Calculations on the etch reaction InF3(s) + CH3SH(g) → InF2(SCH3)(g) + HF(g) of bulk InF<sub>3</sub> crystal (R-3c) with rev-vdW-DF2//r2SCAN+rVV10 (remark: only r2SCAN+rVV10 has a lab check's verdict) yield an overall reaction energy, normalised to the number of atoms removed of 2.40 eV.

Calculations on O interstitial in amorphous In-Zn-O (In:Zn = 1:3) (at a site where it rests at charge 0 as a peroxide ion, with O bonded to Zn at 1.98 Å, Zn at 2.00 Å, and O bonded to Zn at 1.99 Å, In at 2.14 Å) with HISS (remark: a learned potential made the glass; not checked against measurements, and a related check on crystals missed; one site in one model; includes a lasting rearrangement of the glass) yield a charge-state transition level (0/−2) under the CBM of 0.90 eV and a charge-state transition level (0/−2) referenced to the VBM of 2.14 eV.

Calculations on carbon-doped t-ZrO<sub>2</sub> (P42/nmc), anion-site dopant fraction 3.12%, compensating oxygen-vacancy fraction 3.12% of O sites (stress-free, Zr32C2O60 cell) with PBEsol (remark: not checked against measurements) yield a direction-averaged optical permittivity of 5.91.

With PBEsol ΔSCF on r2SCAN geometries, we obtain for the Ca–H complex (Ca<sub>Zr</sub>–H<sub>i</sub>) in baddeleyite (zirconium oxide) (charge -1, atom: O with 1 H at 0.99 Å, 2 Zr at 2.11 to 2.25 Å and 1 Ca at 2.31 Å, 1.0 Å from the defect) (remark: such values missed their lab check) an oxygen 1s core-electron binding energy minus its value at the same site in the defect-free lattice of 1.25 eV and an O 1s BE shift referenced to the mean over O sites in the pristine host of 1.03 eV.

With rev-vdW-DF2, we obtain for Mo(N(CH3)2)4 adsorbed on Mo(110) precovered with 5.7 CH3 per nm² (1.75 nm² cell) (remark: this method missed its lab check on clean surfaces) a ΔE<sub>ads</sub> (negative for stable adsorption) of -0.63 eV.

Calculations on CCHCHCHC on the Al/Ru-terminated (110) surface of RuAl with rev-vdW-DF2 yield a shortest C-Ru distance (adsorbate C, surface Ru) of 1.99 Å, a shortest C-Al distance (adsorbate C, surface Al) of 2.23 Å, a maximum C-C bond length within the adsorbate of 1.41 Å and a longest C-H bond length in the adsorbate of 1.10 Å.

Calculations on a Ni dopant on a Zn site in ordered inverse spinel dizinc stannate (P4<sub>1</sub>22, #91) (on the 4a site with 6 O neighbours at a mean 2.13 Å) with HSE06 (remark: this method missed its lab check on levels) yield a zero-phonon line energy E<sub>ZPL</sub> for capture of an electron by the defect with charge +1 of 2.34 eV, a reorganisation energy λ for electron capture by a centre of charge +1 of 1.24 eV, an average phonon energy ⟨ħω⟩ for electron trapping at a defect of charge +1 of 68 meV, a lower bound to the Huang-Rhys S factor for electron capture at a centre in charge state +1 of 18.3, a classical barrier for electron capture by multiphonon emission at a center of charge +1 of 0.24 eV and a vertical emission energy for radiative electron capture by the +1 state of 1.09 eV.

Calculations on SiH2I2 adsorbed on Si-terminated CoSi2(111) precovered with 0.7 iPr-dad per nm² (1.49 nm² cell, iPr-dad: 1,4-diisopropyl-1,4-diazabutadiene) with rev-vdW-DF2 (remark: this method missed its lab check on clean surfaces) yield a ΔE<sub>ads</sub> (negative for stable adsorption) of -0.66 eV.

With ωB97M-V//r2SCAN+rVV10, we obtain for WCl5 adsorbed on bare GaN(10-10) (coverage 1.01 per nm², intact) (remark: not checked against measurements; at best metastable, as a reacted form is lower in r2SCAN+rVV10) a binding energy to the surface (negative if bound) of -4.61 eV.

Calculations on the W monomer on Ru(0001) with a quarter of the first-layer atoms replaced by Pb with RPBE (remark: not checked against measurements; the adatom is metastable, as it's lower once it enters or rearranges the surface; it may sink or react before it hops; the added element's arrangement is assumed) yield an E<sub>a</sub> for exchange with a surface atom of 1.627 eV.

Calculations on a single O vacancy in the near-interface region of an amorphous SiO<sub>2</sub>/(010)-oriented β-Ga<sub>2</sub>O<sub>3</sub> structure (0.4 Å into the amorphous SiO2 from interface 1, at a site bonded to 2 Ga + 1 Si) with HSE06 (remark: one site in one model; a metastable level; not converged with the cell's size; this method missed its lab check) yield a (+1/0) charge transition level above the a-SiO<sub>2</sub> VBM of 2.97 eV and an E<sub>CBM</sub>(a-SiO<sub>2</sub>) − ε(+1/0) of 4.51 eV.

With PBEsol, we obtain for the band of the O-H stretch of weakly hydrogen-bonded OH bonded to Si (4 modes per cell) at the reacting site after the step O-H* + MoOCl4 → O-MoOCl3* + HCl on α-cristobalite SiO<sub>2</sub>(101) surface with 4.9 single silanol groups per nm² (1.6 nm² cell) (remark: such values missed their lab check in r2SCAN+rVV10; the product may have lower forms) an intensity-weighted average harmonic wavenumber of 3593 cm^-1.